When an O atom (bonded to 1 In, 1 Ga and 1 Zn; 3.96 Å from the defect) at interstitial H (charge +1; as a hydroxyl; nearest metals Zn at 2.3 Å, Zn at 2.6 Å, Zn at 2.6 Å, Zn at 2.7 Å and Ga at 2.8 Å) in glassy InGaZnO₄ is calculated with LAK on r²SCAN geometries (remark: such values missed their lab check; a learned potential made the glass), the quadrupole coupling C_Q of ¹⁷O is 4.41 MHz.